DFT-PBEsol predicts that C40 NbGe₂ has a C33 of 406.1 GPa, a C44 of 110.4 GPa, a ν_VRH of 0.203, a polycrystalline P-wave velocity of 6.168 km s⁻¹, an isotropic aggregate VS of 3.765 km s⁻¹ and a Debye temperature from elastic constants of 492.6 K.